Q: What does HSE06 give for half-Heusler BiPdYb?
A: The calculated band gap is 0.0 eV.

Task: estimate the HSE06 result for Sb substituting for As in Ca3AsClBr2 [P4/mmm] (1 in 4) (remark: doubtful: it includes the strain energy of another functional's geometry).
Answer: substitution energy 0.7 eV

Q: What does HSE06 give for a radium substitutional on rubidium (next to 3 Cu, 4 K, 4 Rb and 3 Sb) in rhombohedral CuK₂Rb₃Sb₂ [R3̄m] (1 in 12)?
A: The calculated widest gap near the Fermi level is 1.211 eV and the calculated gap between filled and empty levels is 0.000 eV.

Task: estimate the r²SCAN result for a neutral vacancy on the chromium sublattice in hexagonal chromium diboride [P6₃/mmc] (48-atom cell, Cr-rich).
Answer: defect formation energy 3.2 eV

Q: What does HSE06 give for a (0001) thin film of Al₃Cr (about 9 Å thick)?
A: The calculated band gap is 0.0 eV.

Task: estimate the r²SCAN result for CdGa2HfO6 [P-3m1].
Answer: energy of formation -2.3 eV per atom

Q: What does LDA give for a neutral Sb interstitial in RbSbTe2 [R3m] (28-atom cell, from the pure elements) (remark: doubtful: it includes the strain energy of another functional's geometry)?
A: The defect formation energy is 2.0 eV.

Q: What does r²SCAN give for Hf2W10Mo9C21 [P3] (middle pair) (remark: doubtful)?
A: The interaction energy of the pair (negative for attraction) is 0.177 eV.

Q: What does vdW-DF3-opt1 give for a (100)-oriented perovskite strontium hafnium sulfide surface [Pnma] (14.1 Å film)?
A: The electron affinity is 4.5 eV.

Q: What does HSE06 give for Sn substituting for V in CaV2O6 [C2/c] (1 in 8)?
A: The lattice constant a is 10.76 Å, the lattice constant b is 9.973 Å, the lattice constant c is 5.876 Å, the mean distance from the doped site to its 4 nearest neighbours is 1.964 Å and the change in volume per atom is 2.519 %.

Q: What does r2SCAN+rVV10 give for cubic CrGeMnV [F4̄3m] (remark: doubtful)?
A: The net moment is 0.5 μB per atom.

Q: What does PBEsol give for a (010)-oriented orthorhombic ordered Cs₀.₇₅Na₀.₂₅Te surface [Immm] (16.1 Å film)?
A: The calculated band gap is 0.0 eV.